Calculated properties

DFT (PBEsol) predicts that simple cubic Se in Pm-3m (at 4 GPa) (remark: doubtful) has an enthalpy relative to the P3221 structure of 52.20 meV/atom.